Computed values

WC gives a neutral F vacancy (site 3 of 3) in CsSc2F7 (Cmmm) (30-atom cell) a total magnetic moment per cell of 1 Bohr magnetons and a highest spin moment of any atom of 0.175 Bohr magnetons. DFT-r2SCAN gives the Va_Zn× defect (site 2 of 3) in rhombohedral Zn3Al2O6 (R3m, rhombohedral) (44-atom host supercell) a total magnetic moment per cell of 1.999 Bohr magnetons and a highest spin moment of any atom of 0.445 Bohr magnetons. LDA+U predicts that the Ti_V defect in cubic VWMoMn (F-43m, cubic) (1 out of 8) (remark: doubtful: the moment doesn't fit the electron count, so bands are partly filled on this k-mesh) has a total magnetic moment per cell of 9.65 Bohr magnetons and a highest spin moment of any atom of 3.405 Bohr magnetons. r2SCAN+D4 predicts that a neutral H vacancy in BeH2 (I-42d) (48-atom cell) has a total magnetic moment per cell of 1 Bohr magnetons and a highest spin moment of any atom of 0.180 Bohr magnetons. r2SCAN+D3(BJ) gives the Al_i× defect in orthorhombic CaAl2Se4 (Cccm, orthorhombic) (28-atom host supercell) (remark: doubtful) a total magnetic moment per cell of 0.500 Bohr magnetons and a highest spin moment of any atom of 0.174 Bohr magnetons. DFT-PBEsol gives the Fe_Mg defect in tetragonal magnesium aluminium oxide (I41/amd, tetragonal) (1 out of 4) a total magnetic moment per cell of 4 Bohr magnetons and a highest spin moment of any atom of 3.461 Bohr magnetons. HSEsol predicts that the Rh_V defect in hexagonal vanadium(II) selenide (P63/mmc, hexagonal) (1 out of 18) (remark: not the ground state) has a total magnetic moment per cell of 52 Bohr magnetons and a highest spin moment of any atom of 2.648 Bohr magnetons. DFT-r2SCAN gives the Va_K× defect in hexagonal KCuS (P63/mmc, hexagonal) (24-atom host supercell) (remark: doubtful) a total magnetic moment per cell of 0.500 Bohr magnetons and a highest spin moment of any atom of 0.038 Bohr magnetons.